r2SCAN run on tetragonal titanium tungsten nitride TiWN2 (P4/mmm), using the TiNbN2 cell parameters finished: density of states within about 0.2 eV of the Fermi level = 0.523 states/eV per atom
PBEsol run on cubic Cd4Te3Se (P-43m), using the Hg4Te3Se cell parameters finished: calculated band gap = 0.5 eV
PBE run on tetragonal barium strontium ruthenium oxide BaSrRu2O6 (P4/mmm), (001) in-plane biaxial strain of -4.5%, no out-of-plane cell relaxation finished: mean distance to the nearest neighbour = 2.092 Å, shortest distance from O to its first shell of neighbours = 1.916 Å, longest distance from O to its first shell of neighbours = 2.024 Å
HSE06 run on full-Heusler NbFe2Al (Fm-3m) finished: calculated smallest direct gap = 1.253 eV
PBE run on orthorhombic holmium cobalt silicide Ho2Co3Si5 (Ibam) finished: formation energy = -0.8 eV/atom
PBE+D3(BJ) run on trigonal TaMoSSe3 (P3m1), (0001) in-plane biaxial strain of -0.5% finished: volume = 20 Å³/atom
PBE0 run on γ-CuBr (F-43m), started as I-4m2 finished: calculated band gap = 2.4 eV; vs expt.: band gap 3.05 eV (zinc blende, 298 K)
PBEsol run on Hf3Zr2S10, sheet, +1% uniaxial strain along a shortest lattice vector finished: electron affinity = 5.3 eV
PET-OMat-S (machine-learned potential) run on Be3PBi (Pmm2) finished: formation energy = 0.2 eV/atom
SevenNet-l3i5+D3(BJ) (machine-learned potential) run on rhombohedral lithium gallium aluminum germanide Li2GaAlGe2 (R3m), shear strain of +1.8% between the [11-20] and [0001] directions finished: energy relative to the unstrained cell = 0.495 meV/atom, shear stress = 0.501 GPa
LDA run on trigonal scandium indium aluminum nitride ScInAlN3 (P3m1) finished: volume = 10 Å³/atom
PBEsol run on orthorhombic strontium zirconium silicide SrZrSi2 (Amm2), (001) in-plane biaxial strain of +1% finished: lattice constant a = 3.808 Å, lattice constant b = 4.086 Å, lattice constant c = 11.31 Å, density = 4.433 g/cm³, mean distance to the nearest neighbour = 2.673 Å, shortest distance from Zr to its first shell of neighbours = 2.827 Å
LDA (VWN) run on orthorhombic Zr2CN (Pmmm) finished: density of states within about 0.4 eV of the Fermi level = 0.266 states/eV per atom
PBEsol run on monoclinic SnGeSb4Te8 (Cm), (001) in-plane biaxial strain of -1.2% finished: energy relative to the unstrained cell = 2.579 meV/atom, mean in-plane stress, positive in tension = -1.079 GPa
r2SCAN run on Bi2TaSbO8 (Pmmm) finished: energy relative to the Immm order = -18.48 meV/atom
r²SCAN+rVV10 run on ScPb2BiO6 (Fm-3m) (remark: doubtful) finished: hole mass (harmonic mean over directions) = 1.576 m_e